Calculated properties

Crystal & Space group & Method & Remark & Formation energy [eV per atom] \\
\hline
CoNi5 & No. 12 & PET-OMat-S (machine-learned potential) & - & 0.00 \\
HfNbSnS6 & No. 146 & r2SCAN+rVV10 & - & -1.18 \\
CuFe2Se4 & No. 12 & r2SCAN meta-GGA & - & -0.22 \\
Zr5Al2B3 & No. 166 & r2SCAN+D3(BJ)-ATM & - & -0.41 \\
CaCu3InS4 & Ama2 & r2SCAN meta-GGA & - & -0.83 \\
Au2CdSiS4 & No. 31 & PET-OMat-S (machine-learned potential) & - & -0.36 \\
Al4N3P & No. 38 & RPA@r2SCAN & - & -1.09 \\
Ni2AgAl4 & No. 160 & DFT (PBEsol) & - & -0.18 \\
CaInI3 & No. 160 & DFT (PBEsol) & - & -1.24 \\
Fe6TlSn & P4/mmm & OFR2 & doubtful: it includes the strain energy of another functional's geometry & 0.27 \\
Fe3Ir & P4/mmm & RPA@PBEsol & doubtful: it includes the strain energy of another functional's geometry & -0.12 \\
FeGeAl & No. 107 & HSE06 hybrid DFT & doubtful: it includes the strain energy of another functional's geometry & 0.09 \\
Li3AgI4 & No. 7 & DFT-LDA & doubtful: it includes the strain energy of another functional's geometry & -1.20 \\
Mn2Au3 & I4/mmm & MACE-MPA-0 (machine-learned potential) & - & -0.09 \\
NiAl2 & Fm-3m & DFT-LDA & - & -0.45 \\
AsS2 & No. 164 & SCAN+rVV10 & - & -0.07 \\